Computed values

Compound & Symmetry & Method & Remark & Energy relative to the composition-weighted average of CdV$_2$O$_6$ and CdNb$_2$O$_6$ in their Amm2 forms [meV atom⁻¹] \\
\hline
Cd1 Nb1 O6 V1 & Amm2 & WC & doubtful: it includes the strain energy of another functional's geometry & -1.527 \\